Computed values

Calculations on a Zn atom (bonded to 4 O and 1 H; to 4 O without the defect; 1.81 Å from the defect) at interstitial H (charge -1; as H on metal; nearest metals Zn at 1.7 Å, Zn at 1.8 Å, In at 3.1 Å, In at 3.4 Å and Zn at 3.7 Å) in underdense amorphous InGaZnO₄ of density 5.24 g/cm³ with r2SCAN (remark: such values missed their lab check; a learned potential made the glass; the structure isn't a minimum in HSE06; usually not the lowest form at this charge; includes a lasting rearrangement of the glass) yield a C_Q (e²qQ/h) of ⁶⁷Zn of -15.7 MHz and an asymmetry ηQ of the quadrupole coupling tensor of 0.77.